[Cd(C4H5O6)(H2O)6]⁺(aq), capped trigonal prismatic, singlet, ligand bound by 1 carboxyl O, protonated at alcohol O ×2 and carboxyl O; ligand, in any protonation state: L-tartrate
functional: ωB97M-V/SMD//B3LYP-D4 with no outer waters
IAO partial charge of Cd: 1.59 e
intrinsic atomic orbital charge on the L-tartrate ligand: -0.71 e
average H2O ligand charge (IAO): 0.02 e
most positive IAO partial charge among the hydrogen atoms: 0.434 e

clean Ge(100)-p(2×2) surface with asymmetric dimers, adsorbed product of the step Hf(NMe2)3* → Hf(NMe2)2* + NMe2* (earlier: Hf(NMe2)4 dissociates at its bond to NMe2), coverage 0.78 per nm²
functional: r2SCAN on r2SCAN+rVV10 geometries
remark: the product may have lower forms
vacuum level (VL) shift due to the adsorbate, referenced to the adsorbate-free surface: -1.48 eV

single interstitial Ir atom in a-La2Si2O7, charge -1, Fermi level at mid-gap, mean over cells' lowest sites
functional: DD-PBE0 on r2SCAN geometries
remark: not checked against measurements; a learned potential made the glass
solution energy referenced to the isolated Ir atom: -2.04 eV

In-Ga-Zn oxide (amorphous, 1:4:1 metal atomic ratio), O atom (bonded to 1 In, 1 Ga and 1 Zn; 3.74 Å from the defect) at an O vacancy holding one H (charge +1; as H on metal; the missing O was bonded to 3 Ga; nearest metals Ga at 1.7 Å, Ga at 1.9 Å, Ga at 2.4 Å, Ga at 3.6 Å and Ga at 3.8 Å)
functional: r2SCAN
remark: such values missed their lab check; a learned potential made the glass
¹⁷O quadrupole coupling C_Q (eQV_zz/h): -4.21 MHz
η_Q: 0.82

the reaction O2* → 2 O* on Ir(100)
functional: rev-vdW-DF2
remark: this method missed its lab check; it probably has a faster way to split
activation energy (E_a) relative to the adsorbed reactant state: 0.08 eV
TS energy vs. gas-phase reactant: -1.92 eV

F atom transfer from adsorbed AlFI to the Al-terminated NiAl(100) surface, leaving AlI*
functional: r2SCAN+rVV10//rev-vdW-DF2
remark: the same calculation in rev-vdW-DF2 missed its lab check
activation energy (E_a) relative to the adsorbed reactant state: 0.33 eV

bromine-passivated Si(100)-2×1 surface with a single Br on every dimer atom, surface Si atom (bonded to 3 Si, and to C of the adsorbate; 2.0 Å below the adsorbate-free surface's top heavy atom) beside reacted AlMe2Cl (split into CH3AlBrCl (with Br from the slab, with no bond to the surface) and CH3 (on Si)), coverage 0.85 per nm²
functional: PBEsol ΔSCF on r2SCAN+rVV10 geometries
remark: its lab check passed, but had no case like this; other products may be lower
Si 2p3/2 BE (vs. E_vac of the adsorbate-free surface, one-point calibration to experiment): 104.81 eV
ΔBE(Si 2p3/2) vs. the substrate peak: 0.06 eV

β-Si3N4(0001) (initially 6.0 F/nm² + 6.0 NH/nm²) after 1.3 (N → 3 F) exchanges per nm², reaction N(surface) + 3 HF(g) → 3 F(surface) + NH3(g), 1.50 nm² cell
functional: r2SCAN+rVV10
remark: not checked against measurements; a rebuilt layer, which a real surface needn't reach
mean ΔE_rxn from 0.7 nm⁻² up to this coverage: -2.67 eV

fluorinated monoclinic HfO2(001), with 7.6 bridging F per nm², O atom (bonded to C, and to Hf of the surface) of intact adsorbed acetic acid, coverage 0.95 per nm²
functional: r2SCAN+rVV10
remark: one of several forms of this termination; the surface is metastable, as it has a lower form
d_O-C: 1.25 Å
length of the O-Hf bond to the substrate: 2.18 Å
height along the surface normal, measured from the adsorbate-free slab's topmost heavy atom: 0.9 Å

the gas-phase ligand exchange SiH2Br2 + BH3 → SiH3Br + BH2Br
functional: transition-state theory with Eckart tunneling on PBE0-D3(BJ)//ωB97X-D3(BJ)
remark: not checked against measurements
log10 k at 100 °C (high-pressure limit, k in cm³ molecule⁻¹ s⁻¹): -16.7
log10 k at 200 °C (high-pressure limit, k in cm³ molecule⁻¹ s⁻¹): -16.0
log10 k at 300 °C (high-pressure limit, k in cm³ molecule⁻¹ s⁻¹): -15.5
log10 k at 400 °C (high-pressure limit, k in cm³ molecule⁻¹ s⁻¹): -15.2

GaAs, hafnium-on-gallium substitution next to a missing gallium atom (HfGa–VGa), in the lowest form on its migration path
functional: HSE06
remark: a rival form or path lies close; the same calculation in r2SCAN missed its lab check
relaxation volume in charge state -2 with the Fermi level at the valence band maximum: -3.6 Å3
charge-state -2 relaxation volume, Fermi level pinned to the conduction band edge: -41.1 Å3

In segregant at the Ti-terminated Ir(111)/TiN(111) coincidence interface, substituting on the most open Ir site, one solute atom per 1.02 nm², matched at 16:13 surface cells, rotated by 13.9°, TiN strained by 0.8% and 0.8%
functional: r2SCAN
remark: not checked against measurements; an idealized interface, with no sites tried inside the TiN
solute segregation energy, referenced to a substitutional site in bulk Ir (negative values favour segregation): 0.27 eV

Pt (space group Fm-3m), platinum interstitial at the 60-degree dislocation with a 1/2⟨110⟩ Burgers vector, Burgers vector 1/2⟨110⟩, line along ⟨110⟩, glide plane (111), one defect per 8.3 Å of line
functional: r2SCAN on PBEsol geometries
remark: this method missed its lab check in other metals; may not be converged with the cell's size
dislocation binding energy E_b (E_b > 0 means attraction): 4.76 eV

interstitial H in amorphous In-Ge oxide (In:Ge = 5:1), 155-atom sample no. 3
functional: HSE06 + transition-state theory with r2SCAN prefactors
remark: a learned potential made the glass; the activation energy is too high, to judge by measurements on In-Ga-Zn oxides
effective activation energy of defect diffusion, charge state +1, 100 to 400 °C: 1.22 eV
log10 of the diffusion prefactor in cm²/s (charge +1, 100 to 400 °C): -1.0

AlH3(N(CH3)3) adsorbed on Mo(110) precovered with 3.6 N(CH3)2 per nm², 1.12 nm² cell
functional: r2SCAN+rVV10//rev-vdW-DF2
remark: the same calculation in rev-vdW-DF2 missed its lab check on clean surfaces; the layer rearranges into a higher form than its reference, and a lower one may exist; it may split as it lands
adsorption energy (negative values indicate binding): -2.67 eV

diamond(111), with one H on each top C atom, after replacing 4.6 H per nm² by Cl, removal of one surface atom as CCl(g), 0.88 nm² cell
functional: r2SCAN+rVV10
remark: not checked against measurements; an upper bound
E_removal (easiest site found, any ligands from the surface): 9.93 eV

HfSSe/SnS2 heterobilayer (HfSSe on top, ordered S-Hf-Se from the bottom) under interlayer sliding from AbC AbC to AbC BcA stacking, sites lettered from the bottom, anions in capitals, strained to a common lattice
functional: optB86b-vdW
remark: not checked against measurements
in-plane lattice constant: 3.669 Å
change in the potential step ΔV = V(vacuum above) − V(vacuum below): 10.4 mV
magnitude of ΔP_2D/2 on switching (out-of-plane dipole per unit area): 0.046 pC/m

α-cristobalite SiO2(101) terminated by 4.9 non-geminal single silanol groups per nm², reaction O-Mn(C5H5)* + H2 → O-MnH* + CpH (co-reactant's ligand exchange; following O-H* + MnCp2 → O-Mn(C5H5)* + CpH; the grafted Mn is bonded to one O and one OH of the surface), 1.63 nm² cell
functional: HSE06-D3(BJ)//r2SCAN+rVV10
remark: r2SCAN+rVV10 missed its lab check on barriers; a lower path may exist; a second program differs on some of this step's energies; the reference surface isn't in its lowest form; the reference surface relaxed to a lower form
activation energy from the adsorbed state: 1.10 eV
E_TS relative to separated reactants: 1.02 eV
reverse activation barrier measured from the adsorbed final state: 0.61 eV
ΔE‡_overall, largest rise from any state to a subsequent one, desorption step included: 1.20 eV

initially bare anatase TiO2(001), after replacing 5.5 O per nm² by 2 Br each, reaction O(surface) + 2 HBr(g) → 2 Br(surface) + H2O(g), 1.28 nm² cell
functional: RPBE//r2SCAN+rVV10
remark: not checked against measurements; a rebuilt layer, which a real surface needn't reach; the starting surface has a lower form
average ΔE of reaction over the coverage range from zero to the present coverage: -0.88 eV
mean ΔE_rxn from 3.1 nm⁻² up to this coverage: -0.47 eV

second intermediate in the aqueous cleavage of the Si-O bond of Si(OH)F2-OSiH3 (a cluster model of SiO2) by acid hydrolysis with H3O⁺, 4 further explicit waters, etchant at 1 mol/L, associative path; at this point: adduct
functional: B3LYP-D4/C-PCM
Si–O(leaving group) distance: 1.652 Å

amorphous In-Ga-Zn oxide (In:Ga:Zn = 1:2:1), Zn atom (bonded to 4 O; to 5 O without the defect; 2.42 Å from the defect) at an O vacancy (charge +2; the missing O was bonded to 1 In, 2 Ga and 1 Zn; nearest metals In at 2.2 Å, Ga at 2.3 Å, Ga at 2.3 Å, Zn at 2.4 Å and Ga at 3.2 Å)
functional: r2SCAN
remark: such values missed their lab check; a learned potential made the glass; includes a lasting rearrangement of the glass
⁶⁷Zn NMR quadrupolar coupling parameter C_Q: -23.2 MHz
η_Q: 0.47

the reaction Rh(cyclo[CCHCHCHCH])(CH2CHCHCH2)* → Rh(CH2CHCHCH2)* + cyclo[CCHCHCHCH]* on Rh(100)
functional: r2SCAN+rVV10//rev-vdW-DF2
remark: the same calculation in rev-vdW-DF2 missed its lab check; an adsorbate's ring lies on the surface, and has nearly left its metal
activation energy (E_a) relative to the adsorbed reactant state: 0.81 eV

MgZnO2 (Pmc21) with W on 3.12% of the Mg sites (6.6×10²⁰ cm⁻³), ordered alloy, periodic array of neutral dopants, at the undoped r2SCAN lattice, site symmetry m, no spin-orbit coupling
functional: LAK on r2SCAN geometries
remark: not checked against measurements; another form is close in energy, and other methods may prefer it
total moment μ_tot per dopant: 2.87 Bohr magnetons
magnetic moment of the tungsten atom: 1.89 Bohr magnetons
magnetic moment μ_NN on the neighbors of W: 0.29 Bohr magnetons

cubic Y2O3 (space group Ia-3), germanium-on-yttrium substitution next to a nitrogen-on-oxygen substitution (GeY–NO), in its lowest form at each charge
functional: HSE06
remark: not checked against measurements
change in charged-state formation energy at E_F = VBM, q = -2, hydrostatic ΔV/V = -1.5%: 155 meV
change in charged-state formation energy at E_F = VBM, q = -2, hydrostatic ΔV/V = +1.5%: -161 meV
ΔE_f at -2% biaxial strain in the (001) plane, lowest-energy defect orientation, q = -2, E_F = E_VBM: 93 meV
ΔE_f at +2% biaxial strain in the (001) plane, lowest-energy defect orientation, q = -2, E_F = E_VBM: -380 meV
formation energy at -1% strain under [110] uniaxial stress relative to the unstrained crystal, charge state -2, energetically most favourable orientation, Fermi level at the valence band maximum: -1 meV
formation energy at +1% strain under [110] uniaxial stress relative to the unstrained crystal, charge state -2, energetically most favourable orientation, Fermi level at the valence band maximum: -90 meV